- tetragonal Ba₂OTe [P4/nmm], with the lattice vectors of Sr₂OTe: PBEsol (remark: doubtful: two programs disagree under PBEsol; without LO-TO splitting) highest zone-center phonon 450 cm-1
- body-centered cubic sulfur hexafluoride: HSE06+D3 (remark: without LO-TO splitting) highest zone-center phonon 900 cm-1